Calculated properties

Q: What does r2SCAN + harmonic transition-state theory give for a Ge dangling bond (backed by two Si and one Ge) near the interface of SiO2 on relaxed Si0.5Ge0.5(001) (0.5 Å into the Si0.5Ge0.5 from interface 2, total charge 0, reaction: Ge-H + H2O → Ge-OH + H2) (remark: one path at one site in one model; only H's modes are counted; no tunnelling; not checked against measurements)?
A: The deuterium kinetic isotope effect (kH/kD) on the forward rate constant at 125 °C is 4.2 and the deuterium kinetic isotope effect (kH/kD) on the forward rate constant at 400 °C is 2.6.

Task: estimate the r2SCAN + harmonic transition-state theory result for a regular Si-O bond near the interface of SiO2 on the polar faces of 4H-SiC (model 3) (0.2 Å into the amorphous SiO2 from interface 1, the Si face, (0001), of 4H-SiC against SiO2, total charge 0, reaction: Si-O + H2 → Si-H + H-O) (remark: one path at one site in one model; only H's modes are counted; no tunnelling; not checked against measurements).
Answer: deuterium kinetic isotope effect (kH/kD) on the forward rate constant at 125 °C 1.7, deuterium kinetic isotope effect (kH/kD) on the forward rate constant at 400 °C 1.9, reverse-rate isotope ratio, H over D, at T = 125 °C 4.1 and reverse-rate isotope ratio, H over D, at T = 400 °C 2.6

Q: What does r2SCAN + harmonic transition-state theory give for an N dangling bond (backed by three Ga) near the interface of Al2O3 on GaN(0001) (1.0 Å into the GaN from interface 2, the N face, (000-1), of GaN against Al2O3, total charge 0, reaction: N-H + H′2 → N-H′ + HH′) (remark: one path at one site in one model; only H's modes are counted; no tunnelling; not checked against measurements)?
A: The deuterium kinetic isotope effect (kH/kD) on the forward rate constant at 125 °C is 3.5, the deuterium kinetic isotope effect (kH/kD) on the forward rate constant at 400 °C is 2.4, the reverse-rate isotope ratio, H over D, at T = 125 °C is 3.5 and the reverse-rate isotope ratio, H over D, at T = 400 °C is 2.4.

Task: estimate the r2SCAN + harmonic transition-state theory result for an O vacancy near the interface of Al2O3 on Al0.25Ga0.75N(0001) (2.7 Å into the amorphous Al2O3 from interface 1, the Ga face, (0001), of Al0.25Ga0.75N against Al2O3, total charge +2, reaction: H in the O vacancy + H on a nearby anion → the vacancy + H2) (remark: one path at one site in one model; only H's modes are counted, with one too many at the saddle; no tunnelling; not checked against measurements).
Answer: deuterium kinetic isotope effect (kH/kD) on the forward rate constant at 125 °C 1.4 and deuterium kinetic isotope effect (kH/kD) on the forward rate constant at 400 °C 1.1

Q: What does r2SCAN + harmonic transition-state theory give for a near-interface Si dangling bond backed by three O, SiO2 on Si0.75Ge0.25(110) strained to Si (4.3 Å into the amorphous SiO2 from interface 2, total charge 0, reaction: Si-F + H2O → Si-OH + HF) (remark: one path at one site in one model; only H's modes are counted, with one too many at the saddle; no tunnelling; not checked against measurements)?
A: The deuterium kinetic isotope effect (kH/kD) on the forward rate constant at 125 °C is 2.6, the deuterium kinetic isotope effect (kH/kD) on the forward rate constant at 400 °C is 1.7, the reverse-rate isotope ratio, H over D, at T = 125 °C is 1.9 and the reverse-rate isotope ratio, H over D, at T = 400 °C is 1.4.

Q: What does r2SCAN + harmonic transition-state theory give for a regular Hf–O bond near the HfO2/Ge(001) interface (1.8 Å into the amorphous HfO2 from interface 1, the upper (001) face of Ge against HfO2, total charge 0, reaction: among the atoms of Hf-O + HF, a step that breaks O-Hf, O-Hf, O-Hf, O-Hf, Hf-O and O-H and forms O-Hf and O-H) (remark: one path at one site in one model; a more direct path may be much lower; only H's modes are counted, with one too many at the saddle; no tunnelling; not checked against measurements)?
A: The deuterium kinetic isotope effect (kH/kD) on the forward rate constant at 125 °C is 1.7, the deuterium kinetic isotope effect (kH/kD) on the forward rate constant at 400 °C is 1.4, the reverse-rate isotope ratio, H over D, at T = 125 °C is 1.5 and the reverse-rate isotope ratio, H over D, at T = 400 °C is 1.4.

Q: What does r2SCAN + harmonic transition-state theory give for an O vacancy near the interface of SiO2 on polar Al0.25Ga0.75N surfaces (3.0 Å into the amorphous SiO2 from interface 1, the metal face, (0001), of Al0.25Ga0.75N against SiO2, total charge 0, reaction: Si-Si + H2 → Si-H + H-Si) (remark: one path at one site in one model; only H's modes are counted, with one too many at the saddle; no tunnelling; not checked against measurements)?
A: The deuterium kinetic isotope effect (kH/kD) on the forward rate constant at 125 °C is 2.2, the deuterium kinetic isotope effect (kH/kD) on the forward rate constant at 400 °C is 1.7, the reverse-rate isotope ratio, H over D, at T = 125 °C is 2.0 and the reverse-rate isotope ratio, H over D, at T = 400 °C is 1.4.

Q: What does r2SCAN + harmonic transition-state theory give for a regular In-O bond near the interface of Al2O3 on In-terminated InP(001) (0.5 Å into the amorphous Al2O3 from interface 1, the upper cation-terminated (001) face of InP against Al2O3, total charge 0, reaction: In-O + H2 → In-H + H-O) (remark: one path at one site in one model; the bonds that change differ from those named; may include a change elsewhere in the stack; only H's modes are counted; no tunnelling; not checked against measurements)?
A: The deuterium kinetic isotope effect (kH/kD) on the forward rate constant at 125 °C is 2.5 and the deuterium kinetic isotope effect (kH/kD) on the forward rate constant at 400 °C is 2.1.

Q: What does r2SCAN + harmonic transition-state theory give for a near-interface Si dangling bond with three Si back-bonds at SiO2/Si(001) (0.7 Å into the Si from interface 2, total charge -1, reaction: Si-H + H in a bond of the channel → bare Si + H2) (remark: one path at one site in one model; the bonds that change differ from those named; only H's modes are counted, with one too many at the saddle; no tunnelling; the same calculation in HSE06 missed its lab check)?
A: The deuterium kinetic isotope effect (kH/kD) on the forward rate constant at 125 °C is 2.0, the deuterium kinetic isotope effect (kH/kD) on the forward rate constant at 400 °C is 1.4, the reverse-rate isotope ratio, H over D, at T = 125 °C is 1.8 and the reverse-rate isotope ratio, H over D, at T = 400 °C is 1.6.

Q: What does r2SCAN + harmonic transition-state theory give for a regular Si-O bond near the interface of HfO2 on Si(001) (0.4 Å into the Si from interface 1, the upper (001) face of Si against HfO2, total charge 0, reaction: Si-O + H2 → Si-H + H-O) (remark: one path at one site in one model; only H's modes are counted; no tunnelling; not checked against measurements)?
A: The deuterium kinetic isotope effect (kH/kD) on the forward rate constant at 125 °C is 1.6 and the deuterium kinetic isotope effect (kH/kD) on the forward rate constant at 400 °C is 1.8.

Q: What does r2SCAN + harmonic transition-state theory give for a Si dangling bond (backed by three C) near the interface of Al2O3 on 4H-SiC(0001) (0.9 Å into the 4H-SiC from interface 1, the Si face, (0001), of 4H-SiC against Al2O3, total charge -1, reaction: among the atoms of Si-H + H in a bond of the channel, a step that breaks C-H, Si-H, O-Al and Al-O and forms Si-C, Si-H, O-Al, Al-O, Al-H, Al-O, O-Al and Al-H) (remark: one path at one site in one model; a more direct path may be much lower; more than one step, with one saddle converged; only H's modes are counted; no tunnelling; not checked against measurements)?
A: The deuterium kinetic isotope effect (kH/kD) on the forward rate constant at 125 °C is 4.3, the deuterium kinetic isotope effect (kH/kD) on the forward rate constant at 400 °C is 2.4, the reverse-rate isotope ratio, H over D, at T = 125 °C is 1.9 and the reverse-rate isotope ratio, H over D, at T = 400 °C is 1.6.